DFT results

We ran TPSS on KCdSb (potassium cadmium antimonide) (P4/nmm, no. 129) and found that its theoretical occupied-unoccupied gap is 0.000 eV. When CuAu-ordered Ga₂SbAs (P-4m2, no. 115) is calculated with WC, the theoretical occupied-unoccupied gap is 0.000 eV. When the point defect Sb_Se in CdHg₂SeTe₂ (P3m1, no. 156) (1 in 4) is calculated with DFT (PBEsol), the theoretical occupied-unoccupied gap is 0.000 eV. When the point defect V_Si× (site 2 of 7) in Ge₃Si₇ (P1, no. 1) (30-atom cell) is calculated with DFT (PBEsol), the theoretical occupied-unoccupied gap is 0.000 eV.